Calculated properties

* monoclinic ZrO2 in P21/c, interstitial Ta, with the pure elements as reservoirs: r2SCAN with HSE06 band edges (remark: a lower state may be missing; an unsure finite-size correction; not checked against measurements) formation energy with Fermi level in mid gap 1.19 eV, most stable charge with Fermi level in mid gap 4 e
* ordered Hf0.5Zr0.5O2 in #2, Al substituting for Hf, an ordered alloy, with the pure elements as reservoirs: rev-vdW-DF2 with HSE06 band edges (remark: not checked against measurements) formation energy with Fermi level in mid gap 3.31 eV, most stable charge with Fermi level in mid gap -1 e
* indium antimonide, As interstitial, with the pure elements as reservoirs: rev-vdW-DF2 with HSE06 band edges (remark: an unsure finite-size correction; a lower state may be missing; not checked against measurements) formation energy with Fermi level in mid gap 1.74 eV, most stable charge with Fermi level in mid gap 1 e
* cubic strontium titanate, Cu substituting for Sr, with the pure elements as reservoirs: r2SCAN with HSE06 band edges (remark: not checked against measurements) formation energy with Fermi level in mid gap 6.88 eV, most stable charge with Fermi level in mid gap 0.00 e
* alpha-germanium telluride, Mn interstitial, with the pure elements as reservoirs: r2SCAN+rVV10 with HSE06 band edges (remark: a lower state may be missing; not checked against measurements) formation energy with Fermi level in mid gap 0.81 eV, most stable charge with Fermi level in mid gap 1 e
* α-gallium oxide in #167, Cl substituting for O, with the pure elements as reservoirs: rev-vdW-DF2 with HSE06 band edges (remark: not converged with the cell's size; not checked against measurements) formation energy with Fermi level in mid gap 3.11 eV, most stable charge with Fermi level in mid gap 1 e
* β-silicon nitride, Na interstitial, with the pure elements as reservoirs: rev-vdW-DF2 with HSE06 band edges (remark: a lower state may be missing; not checked against measurements) formation energy with Fermi level in mid gap 0.36 eV, most stable charge with Fermi level in mid gap 1 e
* c-boron arsenide, F substituting for As, with the pure elements as reservoirs: rev-vdW-DF2 with HSE06 band edges (remark: not checked against measurements) formation energy with Fermi level in mid gap 1.26 eV, most stable charge with Fermi level in mid gap 0.00 e